DFT results

bare Ir(111), Cl atom (in AlCl2; bonded to Al) of the adsorbed product of the step AlCl3 → AlCl2* + Cl*, coverage 0.98 per nm²; r2SCAN on r2SCAN+rVV10 geometries (remark: the product may have lower forms); atoms-in-molecules (AIM) charge on Cl in the ground state -0.79 e; net Bader charge of the core-ionized chlorine atom, core-hole charge included -0.04 e; Bader electrons gained by the adsorbate upon core-hole creation (overestimates the charge transfer) 0.55
clean Si(100)-p(2×2) with buckled dimers, Cl atom (bonded to Si of the surface; one of 2 alike) of reacted HfCl4 (split into Cl2Hf (on Si) and 2 × Cl (on Si)), areal coverage of 0.85 per square nanometer; r2SCAN on r2SCAN+rVV10 geometries (remark: other products may be lower); atoms-in-molecules (AIM) charge on Cl in the ground state -0.76 e; net Bader charge of the core-ionized chlorine atom, core-hole charge included -0.03 e; Bader electrons gained by the adsorbate upon core-hole creation (overestimates the charge transfer) 0.19; range (max − min) of Cl 2p3/2 shifts over like atoms in the initial-state approximation 0.09 eV
bare Ru(0001), Cl atom (in ClMoO2; bonded to Mo) of the adsorbed product of the step MoO2Cl2 → MoO2Cl* + Cl*, coverage 0.99 per nm²; r2SCAN on r2SCAN+rVV10 geometries (remark: the product may have lower forms); atoms-in-molecules (AIM) charge on Cl in the ground state -0.53 e; net Bader charge of the core-ionized chlorine atom, core-hole charge included 0.04 e; Bader electrons gained by the adsorbate upon core-hole creation (overestimates the charge transfer) 0.73
O-terminated TiN(111) (1 ML of O on the sites of the next N layer, with H on one third of the O atoms), Cl atom (bonded to Mo, and to Ti of the surface; Cl-Mo 2.37 Å, Cl-surface Ti 2.55 Å) of intact adsorbed MoOCl4, areal coverage of 1.08 per square nanometer; r2SCAN on r2SCAN+rVV10 geometries (remark: an idealized termination; a bond of the surface opens); atoms-in-molecules (AIM) charge on Cl in the ground state -0.56 e; net Bader charge of the core-ionized chlorine atom, core-hole charge included 0.00 e; Bader electrons gained by the adsorbate upon core-hole creation (overestimates the charge transfer) 0.68
hydroxylated α-Al2O3(0001) (15.3 bridging OH/nm²), Cl atom (bonded to B; accepting 2 H bonds from O; one of 3 alike) of intact adsorbed BCl3, areal coverage of 0.73 per square nanometer; r2SCAN on r2SCAN+rVV10 geometries (remark: a bond of the surface opens); atoms-in-molecules (AIM) charge on Cl in the ground state -0.71 e; net Bader charge of the core-ionized chlorine atom, core-hole charge included 0.03 e; Bader electrons gained by the adsorbate upon core-hole creation (overestimates the charge transfer) 0.14; range (max − min) of Cl 2p3/2 shifts over like atoms in the initial-state approximation 0.23 eV
bare Cu(111) surface, Cl atom (in ClZn; bonded to Zn) of reacted ZnCl2 (split into ClZn (on Cu) and Cl (on Cu)), areal coverage of 1.14 per square nanometer; r2SCAN on r2SCAN+rVV10 geometries (remark: other products may be lower; a charge-transfer final state, so the main line may lie higher); net Bader charge of the core-ionized chlorine atom, core-hole charge included 0.05 e; Bader electrons gained by the adsorbate upon core-hole creation (overestimates the charge transfer) 0.66
α-cristobalite SiO2(101) with 4.9 single silanols per nm², Cl atom (bonded to V; accepting an H bond from O; one of 3 alike) of intact adsorbed VOCl3, coverage 0.61 per nm²; r2SCAN on r2SCAN+rVV10 geometries; atoms-in-molecules (AIM) charge on Cl in the ground state -0.50 e; net Bader charge of the core-ionized chlorine atom, core-hole charge included 0.10 e; Bader electrons gained by the adsorbate upon core-hole creation (overestimates the charge transfer) 0.10
bare NiSi(010), in the setting Pnma, whose b is the shortest axis, Cl atom (in Cl3Ta; bonded to Ta, and to Ni of the surface; one of 2 alike) of reacted TaCl5 (split into Cl3Ta (on Ni and Si) and 2 × Cl (on Si)), coverage 0.89 per nm²; r2SCAN on r2SCAN+rVV10 geometries (remark: the thin slab distorts; the surface is metastable, as it has a lower form; other products may be lower); atoms-in-molecules (AIM) charge on Cl in the ground state -0.58 e; net Bader charge of the core-ionized chlorine atom, core-hole charge included -0.02 e; Bader electrons gained by the adsorbate upon core-hole creation (overestimates the charge transfer) 0.74; range (max − min) of Cl 2p3/2 shifts over like atoms in the initial-state approximation 0.30 eV
OH-terminated m-HfO2(-111) (terminal OH: 2.3 nm⁻², bridging OH: 2.3 nm⁻²), Cl atom (bonded to Si, and to Hf of the surface; Cl-Si 2.32 Å, Cl-surface Hf 2.68 Å) of intact adsorbed Si(nPr)Cl3, areal coverage of 0.76 per square nanometer; r2SCAN on r2SCAN+rVV10 geometries (remark: at best metastable, as a reacted form is lower); atoms-in-molecules (AIM) charge on Cl in the ground state -0.73 e; net Bader charge of the core-ionized chlorine atom, core-hole charge included -0.01 e; Bader electrons gained by the adsorbate upon core-hole creation (overestimates the charge transfer) 0.16
hydroxylated m-ZrO2(-111) at a bridging OH coverage of 4.5 nm⁻², Cl atom (bonded to Zr of the surface; accepting an H bond from O) of reacted Si(nPr)Cl3 (split into C3H7Cl2Si (on O and Zr) and Cl (on Zr)), areal coverage of 0.75 per square nanometer; r2SCAN on r2SCAN+rVV10 geometries (remark: other products may be lower); atoms-in-molecules (AIM) charge on Cl in the ground state -0.73 e; net Bader charge of the core-ionized chlorine atom, core-hole charge included 0.03 e; Bader electrons gained by the adsorbate upon core-hole creation (overestimates the charge transfer) 0.20
bare (110) face of RuAl, Cl atom (in AlCl2; bonded to Al, and to Ru of the surface) of reacted AlCl3 (split into AlCl2 (on Ru) and Cl (on Al and Ru)), areal coverage of 1.00 per square nanometer; r2SCAN on r2SCAN+rVV10 geometries (remark: other products may be lower); atoms-in-molecules (AIM) charge on Cl in the ground state -0.71 e; net Bader charge of the core-ionized chlorine atom, core-hole charge included -0.10 e; Bader electrons gained by the adsorbate upon core-hole creation (overestimates the charge transfer) 0.64
additional Cl atom in a-Ru50Ta50, in one cell, at the highest saddle of the easiest endless path, with nearby atoms Ru 2.24, Ta 2.32, Ta 2.36, Ta 2.37, Ru 2.68, Ta 2.92 Å away; r²SCAN (remark: a learned potential made the glass); net Bader charge of the chlorine atom -0.89 e; est. partial vol. of Cl 20.1 Å3; largest single-atom displacement in the host matrix (species: Ta) 0.63 angstrom